{"compound": "V6TaMn", "space_group": "Cmmm", "method": "PET-OMat-S (machine-learned potential)", "Voigt–Reuss–Hill shear modulus [GPa]": 28.53, "E_VRH [GPa]": 81.35, "VRH Poisson's ratio": 0.425, "polycrystalline longitudinal elastic wave velocity v_l [km/s]": 5.172, "polycrystalline transverse sound velocity [km/s]": 1.864, "Debye temperature Θ_D from the average sound velocity [K]": 263.5}